First-principles data

* LiAlS2 [No. 19]: r²SCAN volume 20.5 Å³ per atom
* RbVF3 [No. 166]: r²SCAN+U largest atomic moment 2.27 μB, magnetisation 0.00 T, lead of parallel spins over the best other order -80 meV per magnetic atom
* ZnIr2S4 [No. 227]: HSE06 calculated band gap 2.13 eV
* Rh3Sb [No. 221]: r²SCAN bulk modulus 227 GPa
* TiOF2 [No. 187]: r²SCAN+U volume 15.2 Å³ per atom
* BaGe2P2 [P42mc]: r²SCAN density 4.57 g/cm³, energy above competing phases -21 meV/atom, cohesive energy 3.94 eV/atom [experiment: density 4.6 g/cm³ (single crystal, measured density)]
* La5FePb3 [P63/mcm]: r²SCAN density 7.78 g/cm³, energy above competing phases 141 meV/atom, cohesive energy 4.17 eV/atom, states at Fermi level 0.43 per eV per atom
* LuMgO2F [No. 194]: HSE06 formation energy -3.42 eV per atom
* Li3AgGe [No. 11]: the learned potential PET-MAD, at its own relaxed structure and not DFT's volume, as a learned potential alone relaxes it 15.59 Å³ per atom, formation energy, as a learned potential alone relaxes it -0.260 eV per atom, energy above rivals, as a learned potential alone relaxes it 63 meV per atom
* CaIrSn3 [No. 107]: PBE net magnetic moment 0.00 μB per atom
* RbCdBr3 [No. 62]: r²SCAN+rVV10 volume 30.8 Å³ per atom
* Ti2CoNi [No. 123]: r²SCAN largest atomic moment 1.47 μB, magnetisation 0.00 T, size of the spin polarisation at Fermi level 0.0 %, lead of parallel spins over the best other order -21 meV per magnetic atom